{"compound": "non-crystalline In2O3", "system": "O atom (bonded to 4 In; 3.01 Å from the defect) at an O vacancy (charge 0; the missing O was bonded to 4 In; nearest metals In at 1.8 Å, In at 1.9 Å, In at 2.2 Å, In at 2.9 Å and In at 3.5 Å)", "method": "LAK on r²SCAN geometries", "remark": "such values missed their lab check; a learned potential made the glass; it may ionize in a larger cell", "quadrupole coupling C_Q of ¹⁷O [MHz]": 1.95}
{"compound": "amorphous In-Zn oxide (In:Zn = 2:1)", "system": "O atom (bonded to 2 In and 2 Zn; 3.44 Å from the defect) at an O vacancy (charge +2; the missing O was bonded to 3 In; nearest metals In at 2.0 Å, In at 2.5 Å, In at 3.4 Å, In at 3.5 Å and In at 3.7 Å)", "method": "HSE06 on r²SCAN geometries", "remark": "such values missed their lab check; a learned potential made the glass", "quadrupole coupling C_Q of ¹⁷O [MHz]": 4.05}
{"compound": "CH2CNH adsorbed on the Pt(111) surface", "method": "rev-vdW-DF2", "zero-point energy change on adsorption [eV]": 0.1, "net Bader charge on the adsorbate [e]": -0.14, "work function change on adsorption (one adsorbate per 1.29 nm²) [eV]": -0.61, "highest harmonic wavenumber of the adsorbate [cm-1]": 3350}
{"compound": "W at the fcc Cu Σ7 (321)[-111] symmetric tilt GB", "system": "one impurity atom per 0.96 nm²", "method": "GGA-PBEsol", "remark": "the same calculation in r2SCAN missed its lab check", "segregation energy from a substitutional site in bulk Cu (negative if bound) (most stable site) [eV]": -0.54}
{"compound": "bare WC(0001), ending in W", "system": "ordered monolayer of the carboxylic acid C5H10O2 (R-COOH → RCOO* + ½ H2, R = butyl), 3.9 molecules per nm², 2 per cell", "method": "BEEF-vdW on rev-vdW-DF2 geometries", "remark": "this kind of calculation missed its lab check; such changes were mostly too negative; a carboxylate has bent over, and binds through its carbon too", "change in work function on coating [eV]": -1.14}
{"compound": "cleavage by two HF of the Si–N bond of Si(OSiH3)(NH2)2–NHSiH3, a silicon oxynitride cluster, in aqueous medium", "system": "3 additional explicit water molecules, 1 M preassociated etchant, associative pathway", "method": "LC-ωPBE-D3(BJ)/SMD//B3LYP-D4", "remark": "this method missed its lab check; the change with temperature is unreliable; probably overstates the barrier, as another protonated group would leave first; another path, with a much lower barrier, may be taken instead; ωB97M-V's Si-N barriers are far below those from measured etch rates", "log10 of the Eyring rate per bond in s⁻¹ (80 °C, 1 mol/L of preassociated etchant)": 9.2}
{"compound": "KNbO3 crystallized in a perovskite lattice", "system": "film with 0% equibiaxial strain in the (110) plane, R3m symmetry, axes apc ≤ bpc, monodomain, cell fully clamped, 0 K", "method": "r²SCAN+rVV10 with PBEsol's Born charges and ε∞", "remark": "this method missed its lab check; the cell is polar, so this may be a frozen ferroelectric's response; one mode may be slightly unstable", "lowest principal static permittivity": 27.4, "middle principal static permittivity": 48.1, "highest principal static permittivity": 48.5}
{"compound": "clean Al(111)", "system": "C atom (in CH3; bonded to 3 H, and to Al of the surface) of the adsorbed product of the step GaMe3 → GaMe2* + Me*, coverage 0.91 × 10¹⁴ cm⁻²", "method": "r²SCAN on r²SCAN+rVV10 geometries", "remark": "the product may have lower forms", "Bader charge of C (ground state) [e]": -0.74, "Bader charge of C (with the core hole, counting its charge) [e]": -1.35, "adsorbate's gain of Bader electrons with the core hole (which overstates the charge transfer)": 0.51}
{"compound": "rutile O2Sn", "system": "Rh dopant on a Sn site (Rh_Sn), charge +1, spin 1, about D2h symmetry, nucleus: Sn with 6 O at 2.05 to 2.10 Å, 3.2 Å from the atom with the most spin, mean of 2 alike", "method": "r²SCAN on HSE06 geometries", "remark": "the isotropic part lacks core polarization", "isotropic ¹¹⁹Sn hyperfine coupling a [MHz]": 75.7, "axial ¹¹⁹Sn hyperfine coupling b (A∥ = a + 2b) [MHz]": 0.70}
{"compound": "a-InGaZnO4 (cooling rate 3 K/ps)", "system": "hydroxyl's O at interstitial H (charge +1)", "method": "LAK with a full core hole on r²SCAN geometries", "remark": "such values missed their lab check; a learned potential made the glass; some sites include a lasting rearrangement of the glass", "shift of the centroid of the O K-edge absorption (relative to the same atom without the defect, mean over 33 sites) [eV]": 0.98, "shift of the centroid of the O K-edge absorption (relative to the same atom without the defect, lowest of 33 sites) [eV]": 0.42, "shift of the centroid of the O K-edge absorption (relative to the same atom without the defect, highest of 33 sites) [eV]": 1.35, "scatter (1σ) of the shift of the centroid of the O K-edge absorption (over 33 sites) [eV]": 0.25, "shift of the centroid of the O K-edge absorption (relative to the same atom without the defect, mean over the 3 sites where it's bonded to 2 In) [eV]": 1.02, "shift of the centroid of the O K-edge absorption (relative to the same atom without the defect, mean over the 5 sites where it's bonded to 2 In and 1 Zn) [eV]": 0.84}
{"compound": "near-interface Hf_Si in the HfO2/Si(001) system", "system": "1.3 Å into the Si from interface 2, the lower (001) face of Si against HfO2, at a site bonded to 4 Si", "method": "HSE", "remark": "one site in one model; this method missed its lab check", "isotropic Si-29 hyperfine coupling of the atom with the most spin (charge state -1) [MHz]": 11.0}
{"compound": "hydroxylated monoclinic HfO2(001), with 7.6 bridging OH per nm²", "system": "N atom (bonded to 2 C and Hf, and to Hf of the surface; one of 2 alike) of intact adsorbed Hf(NMe2)4, coverage 0.95 per nm²", "method": "HSE06 ΔSCF on r²SCAN+rVV10 geometries", "remark": "its lab check passed, but had no case like this; at best metastable, as a reacted form is lower", "core-level N 1s binding energy (from the vacuum level of the adsorbate-free surface, calibrated to one measured line) [eV]": 402.73}
{"compound": "Te on Si's site near the interface of pseudomorphic Si0.75Ge0.25 on Si(001)", "system": "Si0.75Ge0.25 side of interface 1, depth 2.1 Å, 4 Si first neighbours", "method": "r²SCAN", "remark": "one site in one model; includes a wider rearrangement of the stack; the same calculation in HSE06 missed its lab check", "effective correlation energy U (charge +1) [eV]": 0.22}
{"compound": "TiN(100), initially bare, with N swapped for 2 O at 5.6 nm⁻²", "system": "recoil ejection of TiO from the surface, kick along the outward normal to the group TiO as a whole with ligands that it shared with its neighbours, which has 1 Ti-N, 3 Ti-O and 1 O-Ti bonds to the surface and whose Ti is outermost, 0.71 nm² cell at 0 K", "method": "r²SCAN", "mean Bader charge of the N bonded to it (before the kick) [e]": -1.65, "mean Bader charge of the O bonded to it (before the kick) [e]": -1.04, "mean Bader charge of the Ti bonded to it (before the kick) [e]": 1.92}
{"compound": "4H-CSi", "space_group": "P63mc", "system": "vacancy-Ge pair (V_C–Ge_Si), on a hexagonal Si lattice site and a quasi-cubic C lattice site, total spin moment 0 μB in the +2 charge state and 1 μB in the +1 charge state", "method": "HISS + one-dimensional multiphonon theory with HSE06 coupling", "remark": "the carrier changes its orbital on the way; such values missed their lab check badly, and real capture can be far faster", "direct multiphonon capture cross-section at 300 K (hole capture at charge +1) [cm²]": 3.3e-23}
{"compound": "otherwise H-saturated Si(110) surface", "system": "band of the antisymmetric C-H stretch of CH3 bonded to Ga (4 modes per cell) at the reacting site after the step Ga(CH3)3(g) → Ga(CH3)2* + CH3* (at two bonded surface atoms (bare Si and bare Si)), simulation cell of 1.3 nm²", "method": "r²SCAN+rVV10", "remark": "the product may have lower forms", "harmonic wavenumber (intensity-weighted mean) [cm-1]": 3099, "anharmonic wavenumber (Morse estimate) [cm-1]": 2971, "harmonic wavenumber with D in place of H [cm-1]": 2292}